Simulation summary

Compound & Space group & System & Method & Average DOS within approximately ±0.2 eV of the Fermi level [states/eV per atom] \\
\hline
SrIrGe$_3$ (strontium iridium germanide) & I4mm & on the lattice of SrNiGe3 & N12 & 0.321 \\